Calculations on the (110) surface of GdRu2Al10 (space group Cmcm) (ending in 2 Al (out of 3 Al) over 2 Al and, on the other side, ending in Al (out of 3 Al) over 2 Al) with DFT-r2SCAN yield a mean surface excess energy per unit area of 1.69 J m-2 and a mean direction-averaged surface stress (tensile positive) of 2.0 N/m. Calculations on a (110) slab of iridium silicide Ir3Si7 (space group Im-3m, cubic) (IrSi termination above Si and, on the other side, Si termination above IrSi2) with DFT-r2SCAN yield a mean surface excess energy per unit area of 1.87 J m-2 and a mean direction-averaged surface stress (tensile positive) of 0.3 N/m.